First-principles data

1. CaO, Ag incorporated on the Ca sublattice, 1 in every 27 substituted: DFT-PBEsol net spin magnetization integrated over the cell 1 Bohr magnetons, largest on-site spin moment 0.325 Bohr magnetons
2. trigonal HgGeTe in P3m1, no. 156: DFT (LDA) density of states N(E) averaged over approximately EF ± 0.4 eV 0.268 states/eV per atom
3. (101) tetragonal MgTi2Ga2 surface in P4/mbm, no. 127, 9.2 Å thick film: EV93 vacuum work function 3.28 eV
4. cinnabar-type HgSe, Ge incorporated on the Se sublattice, 1 in every 12 substituted: MACE-MPA-0+D3(BJ) (machine-learned potential) substitution energy 1.38 eV
5. cubic HgCr2O4 in Fd-3m, no. 227, Zn incorporated on the Hg sublattice, 1 in every 4 substituted: DFT (r2SCAN) substitution energy -2.77 eV
6. TaMoReS6, 2D sheet: hybrid DFT (HSE06) computed largest energy gap near the Fermi level 1.692 eV, computed ε(lowest unoccupied) − ε(highest occupied) 1.692 eV
7. tetragonal Ti6C2N in P4_2/mnm, no. 136: DFT-PBEsol average volume per atom 12.6 Å3/atom
8. orthorhombic TiCoSn in Pnma, no. 62, Pb incorporated on the Sn sublattice, 1 in every 8 substituted: DFT (r2SCAN) lattice parameter a 8.324 Å, b 4.103 Å, c-axis length 5.945 Å, ⟨d⟩ from the doped site to its 10 NNs 2.851 Å, volume change per atom 0.514 %
9. (100) orthorhombic La3Cu2Sn2 surface in Immm, no. 71, 6.6 Å thick film: DFT (r2SCAN) density of states N(E) averaged over approximately EF ± 0.2 eV 0.926 states/eV per atom, largest on-site spin moment 0.382 Bohr magnetons
10. orthorhombic Ca2Nb4IrPt3 in Amm2, no. 38: BEEF-vdW (remark: doubtful: it relaxed to a cell whose proportions differ from the given one's by over 8%) average volume per atom 21.2 Å3/atom
11. orthorhombic Ca5Ge3O in Fmmm, no. 69, Si incorporated on the Ge sublattice (8-fold site), 1 in every 12 substituted: hybrid DFT (HSE06) (remark: doubtful: it includes the strain energy of another functional's geometry) substitution energy 0.53 eV
12. Ba2AgCu in R3m, neutral Cu vacancy, 28-atom cell: DFT (r2SCAN) average nearest-neighbor outward relaxation at the defect site 0.090 Å, max. displacement of host atoms 0.090 Å
13. hexagonal W2SeTe3 in P-6m2, no. 187, neutral antisite Se on the Te sublattice (site 2 of 3), 48-atom host supercell: r²SCAN+rVV10 average nearest-neighbor outward relaxation at the defect site -0.051 Å, max. displacement of host atoms 0.051 Å
14. nevskite (BiSe), Ta incorporated on the Bi sublattice (site 1 of 3), 1 in every 18 substituted: DFT (LDA) (remark: doubtful: it includes the strain energy of another functional's geometry) substitution energy 0.92 eV
15. CdZn3S4 in R3m, neutral S vacancy (site 1 of 4), 32-atom cell, from the pure elements: PBEsol+D3(BJ) (remark: doubtful: it includes the strain energy of another functional's geometry) ΔEf 5.05 eV
16. Mn5PtNi6 in Pmmm, neutral Ni vacancy (next to 8 Mn and 4 Ni), 24-atom cell: BEEF-vdW density of states N(E) averaged over approximately EF ± 0.4 eV 0.937 states/eV per atom, spin polarization near the Fermi level 17.32 %, net spin magnetization integrated over the cell 42 Bohr magnetons, largest on-site spin moment 3.520 Bohr magnetons